DFT results

Ge(100)-(2×1) surface with one OH and one H per dimer (all OH on the same side of the dimer row), etch step (*Ge)2(*GeH)Ge(OH) + HCl(g) → (*Ge)2(*GeH)GeCl + H2O(g) (HCl replacing OH), at the Ge that starts bonded to O at 1.80, Ge at 2.44, Ge at 2.45 and Ge at 2.52 Å, whose 1.80 Å bond breaks, 1.28 nm² cell; r²SCAN+rVV10 (remark: a proton is already shared or passed in the adsorbed state; the saddle covers only a later part of the step); barrier ZPE correction (referenced to the adsorbed initial state) 0.02 eV
(101) face of α-cristobalite (SiO2) bearing 4.9 single silanols (≡Si–OH) per square nanometre, reaction O-InMe2* + N2O → O-InMe(OMe)* + N2 (oxidant's insertion; following O-H* + InMe3 → O-InMe2* + CH4; the grafted In is bonded to one O and one OH of the surface), 1.63 nm² cell; r²SCAN+rVV10; ZPVE correction to ΔE‡ referenced to the adsorbed reactants -0.08 eV; ΔZPE (separated reactants → transition state) -0.07 eV; ZPE contribution to the adsorption energy of the intact reactant 0.00 eV; ZPE(separated products) − ZPE(separated reactants) -0.01 eV